At the r²SCAN+rVV10 level, monoclinic Bi₂In₆Au (space group P2/m) shows a plasma energy ħω_p of 4.41 eV, an rms electron group velocity at E_F of 7.84 ×10⁵ m/s, a resistivity–mean free path product (ρλ) of 21.3 ×10⁻¹⁶ Ω m², a ħω_p,min of 3.55 eV, a largest intraband plasma frequency of 5.42 eV and a resistivity–mean free path product along the best axis of 15.1 ×10⁻¹⁶ Ω m².
At the r²SCAN level, Cu2SnP (space group Pmmn) shows an imaginary part of the dielectric constant due to interband transitions at 0.5 eV of 91, an imaginary part of the dielectric constant due to interband transitions at 0.75 eV of 70, an imaginary part of the dielectric constant due to interband transitions at 1 eV of 57, an imaginary part of the dielectric constant due to interband transitions at 1.25 eV of 47, an imaginary part of the dielectric constant due to interband transitions at 1.5 eV of 30 and an imaginary part of the dielectric constant due to interband transitions at 2 eV of 21.